DFT results

wurtzite-phase Al0.67Sc0.33N (0001) layer between two grounded Ru (0001) contacts, 8 cation planes thick, ordered alloy with zigzag chains of the rarer cation, hcp Ru strained to fit the film, abrupt single-domain model, with 1/3 N removed for each outermost cation at its top interface, polarized toward the top interface, at the interface that the polarization points toward
functional: r²SCAN+rVV10
remark: not checked against measurements
vertical distance between the outermost film cations and the electrode's surface plane: 2.33 Å
electrode rumpling (first atomic layer): 0.19 Å
net charge of the nearer electrode half by Bader partitioning, normalised to interface area: -6.63 e/nm²
average net Bader charge of the outermost N in the film: -2.23 e
height of the film's outermost N atom relative to its last cation plane: -0.56 Å